First-principles data

optB86b-vdW predicts that the point defect C_S in 1T-niobium disulfide in P-3m1 (12.5% C doping) has a density of states N(E) averaged over approximately EF ± 0.4 eV of 0.363 states/eV per atom.
HSE06 gives the point defect Se_Br (next to 3 Sc and 1 Y) in Y2Sc2BBr5 in C2/m (1/15 substitution) (remark: doubtful: the average over energy may be far from the value at the Fermi level itself, and can even change the other way) a density of states N(E) averaged over approximately EF ± 0.4 eV of 0.294 states/eV per atom.
EAM (force field) gives Ag3Cu2 in R-3m a Voigt–Reuss–Hill shear modulus of 32.95 GPa, an aggregate Young's modulus Y (VRH) of 90.05 GPa, a C11 of 167.9 GPa, a C12 of 87.96 GPa, a C13 of 80.25 GPa and a C33 of 178.9 GPa.
HSE06 gives FrTe in Pbam a calculated width of the largest electronic gap close to EF of 1.812 eV and a calculated HOMO-LUMO gap of 1.812 eV.
HSE06 gives a (10-10)-oriented Sc2CoAl3 surface in P63/mmc (9.1 Å slab) a calculated energy gap of 0.0 eV.
r2SCAN gives the point defect Ru_Al[0] (next to 4 Rh and 4 Ru) in Ru2Rh3CoAl6 in I4/mmm (24-site supercell) an average nearest-neighbor outward relaxation at the defect site of 0.020 Å and a maximum host-atom displacement of 0.063 Å.
HISS+SOC gives a (001) surface slab of AuIn (thickness ≈ 13 Å, Ag substituted for the outermost In) a density of states N(E) averaged over approximately EF ± 0.2 eV of 0.251 states/eV per atom.
PBEsol gives Al2PAs in Pca21 a K0 of 78 GPa.
LDA predicts that a (001)-oriented Ba3Pd2Zn4 surface in C2/m (8.8 Å slab) has an electron work function of 2.2 eV.
r2SCAN+SOC gives Sn substituting for Ga (4-fold site) in Ba6Ga5N in R-3c (1 in 10) (remark: doubtful: the average over energy may be far from the value at the Fermi level itself, and can even change the other way) a density of states N(E) averaged over approximately EF ± 0.4 eV of 0.447 states/eV per atom.
r2SCAN gives a (010)-oriented Zr2N2O surface in C2/m (6.4 Å slab) an E_surf of 1.3 J m-2.
SOGGA gives La2Ni4AuSb3 in P-4m2 a density of states N(E) averaged over approximately EF ± 0.4 eV of 0.583 states/eV per atom.
r2SCAN predicts that the point defect Al_Si in ZnIn6SiN8 in P-42m (1/4 substitution) (remark: doubtful) has a net spin magnetization integrated over the cell of 1 μB.
PBEsol predicts that the point defect S_Se in Pd5ZnSe in P4/mmm (1/4 substitution) has a density of states N(E) averaged over approximately EF ± 0.4 eV of 0.331 states/eV per atom.
SevenNet-l3i5 (machine-learned potential) predicts that the point defect Va_Ba[0] (3-fold site) in Ba5As2 in P-1 (28-atom simulation cell, As-rich chemical potentials) has a ΔEf of -0.9 eV.
N12 gives the point defect Pt_Ge[0] (site 3 of 3) in Pd4PtNiGe3 in P1 (27-atom host supercell, chemical potentials taken from the elemental phases) (remark: doubtful: it includes the strain energy of another functional's geometry) a ΔEf of 3.3 eV.
PBEsol gives Ca6AuSb2 in P-62m a volume per atom of 29 Å3/atom.
r2SCAN predicts that NiAgCu5 in I4mm (remark: doubtful: it includes the strain energy of another functional's geometry) has an enthalpy of formation of 0.1 eV per atom.
vdW-DF-cx predicts that the point defect Ni_Zn (next to 4 Ge and 8 Pt) in MgPt4Zn2Ge in P4/mmm (12.5% Ni doping) has a density of states N(E) averaged over approximately EF ± 0.4 eV of 0.286 states/eV per atom.
r2SCAN+rVV10 gives the (11-20) surface of La2FePdO6 in R-3 (8.5 Å film) (remark: not the ground state; doubtful: it includes the strain energy of another functional's geometry) an E_surf of 1.1 J m-2.
MS2 gives VMo3Ge8 in Immm (remark: doubtful: it includes the strain energy of another functional's geometry) an enthalpy of formation of -0.3 eV per atom.
PBEsol gives the point defect Ti_Nb in HfNb2Mo3 in P4/mmm (1/8 substitution) a density of states N(E) averaged over approximately EF ± 0.4 eV of 1.062 states/eV per atom.
r2SCAN-L gives the point defect Va_Hf[0] (site 3 of 3) in Hf3Zr2TaN6 in P3m1 (48-site supercell) a density of states N(E) averaged over approximately EF ± 0.4 eV of 0.252 states/eV per atom.
r2SCAN gives a (100)-oriented ε-HFeO2 surface (8.3 Å slab) an E_vac − E_VBM of 5.9 eV.
PBEsol predicts that K2NiF4-type dicalcium silicate has a lattice parameter along the a axis of 3.565 Å and a cell parameter along the c axis of 11.58 Å. Experiment gives it a = 3.564, c = 11.66 Å (α_HP).
r2SCAN predicts that the point defect Se_S (next to 3 Co and 1 S) in Co3CuS8 in R-3 (1/16 substitution) has a lattice parameter along the a axis of 7.901 Å, a cell parameter along the c axis of 9.573 Å, an avg. dopant–NN distance (4 neighbors) of 2.365 Å and a relative change in mean atomic volume of 1.198 %.
mBEEF gives a (10-10)-oriented surface of LiInSe2 (lithium indium selenide) in R-3m (7.9 Å slab) (remark: doubtful: it includes the strain energy of another functional's geometry) an E_surf of 0.7 J m-2.
HSE06 predicts that a (100)-oriented CoNi3Al3 surface in Imm2 (6.6 Å slab) (remark: doubtful: the cells may be in different spin or electronic states, so their differences needn't come from the stated change) has an electron work function of 4.1 eV.
optB88-vdW predicts that BaInP in Pnma (remark: doubtful: it includes the strain energy of another functional's geometry) has an enthalpy of formation of -0.9 eV per atom.
PET-OMat-S (machine-learned potential) gives a (10-10)-oriented Y2RuFe3 surface in P63/mmc (4.4 Å slab) an E_surf of 1.3 J m-2.
PET-OMat-S (machine-learned potential) gives Ru2CoCu in P-6m2 a K0 of 210 GPa.
LDA predicts that In2Al5GaSe4S4 in Cm has a directional harmonic mean hole mass ⟨1/mh*⟩⁻¹ of 0.433 m_e.